G0W0+BSE run on Ba2CdB2O6 (C2/m), +2% uniaxial strain along [010] finished: n at 589 nm including e–h interaction = 1.875